Calculated properties

- Cd2ZnS2Se (Imm2), (010) surface, 12.2 Å film: PET-OMAD-S (machine-learned potential) specific surface energy 0.4 J/m²
- Nb2TiCN2 (P-3m1), (10-10) face, 10.7 Å thick film: MACE-MPA-0 (machine-learned potential) specific surface energy 2.2 J/m²